crystal & case & method & remark & result \\
\hline
Si dangling bond (backed by two O and one Si) with added OH near the interface of SiO2 on Si(110) & depth in a-SiO$_{2}$ = 1.4 Å, relative to interface 1 & DFT (r2SCAN) & one site in one model; the site was built around H, so may be tight; a lower structure may be missing; not checked against measurements & passivation reaction energy (negative if exothermic) exchanging atoms with O2 molecules and H2 molecules (Fermi level at mid-gap of Si) -5.07 eV; passivation reaction energy (negative if exothermic) from H2O, releasing 1/2 H2 (Fermi level at mid-gap of Si) -2.58 eV \\
a Ge dangling bond (backed by three Ge) with added OH near the interface of Al2O3 on Ge(001) & 0.5 Å into the Ge from interface 2, the lower (001) face of Ge against Al2O3 & hybrid DFT (HSE06) & one site in one model; the site was built around H, so may be tight; a lower structure may be missing; not checked against measurements & passivation reaction energy (negative if exothermic) exchanging atoms with O2 molecules and H2 molecules (Fermi level at mid-gap of Ge) -2.90 eV; passivation reaction energy (negative if exothermic) from H2O, releasing 1/2 H2 (Fermi level at mid-gap of Ge) -0.29 eV \\